Li₃Ti₃Ir₃SnSi₂ (Imm2, no. 44), (100)-plane biaxial strain: +1.5% / DSH / theoretical band gap: 1.68 eV
W₂AgCuAl₈ (P312, no. 149) / MS-B86bl / density of states within about 0.4 eV of the Fermi level: 0.490 states/eV per atom
HgZn₂Te₃ (Imm2, no. 44) / DFT (PBEsol) / transverse speed of sound in a polycrystal: 1.750 km/s / elastic Debye temperature: 187.8 K
Hf₂WPd (P4/mmm, no. 123), ε_[110] = +4.5%, uniaxial / DFT (PBEsol) / volume: 18.1 Å³ per atom
In₂Al₂PSb₂As (C2, no. 5) / DFT (PBEsol) / hole mass (harmonic mean over directions): 0.134 m_e / shear modulus (Hill average): 28.97 GPa / Young's modulus (Hill average): 74.48 GPa / Poisson's ratio (Hill average): 0.285 / Vickers hardness (empirical estimate): 4.374 GPa
BaTiP₂O₈ (P3̄m1, no. 164) / DFT (PBEsol) / formation energy: -2.80 eV per atom
Lu₂O₂Te (P3̄m1, no. 164), (101̄0)-plane biaxial strain: +0.5% / DFT (PBEsol) / lowest optical phonon at the zone centre (negative if imaginary): 97.38 cm⁻¹
BeMgSe₂ (P4̄m2, no. 115) / r2SCAN+D4 / volume: 21.3 Å³ per atom
YTaAl₄ (F4̄3m, no. 216), at the lattice parameters of ScTaAl₄ / SCAN / density of states within about 0.2 eV of the Fermi level: 0.272 states/eV per atom
NaSrP (P6̄2m, no. 189), at the lattice parameters of NaBaP / GW (G0W0@PBEsol) / theoretical band gap: 1.64 eV
silicon dioxide (Pna2₁, no. 33) / r2SCAN+D3(BJ) (remark: doubtful: it includes the strain energy of another functional's geometry) / formation energy: -3.06 eV per atom; vs measured: SiO2 (alpha quartz, P3121): formation enthalpy -910.94 kJ/mol, or -3.1471 eV/atom
Ta₄CN (I4̄m2, no. 119) / HSE06 hybrid DFT / density of states within about 0.2 eV of the Fermi level: 0.610 states/eV per atom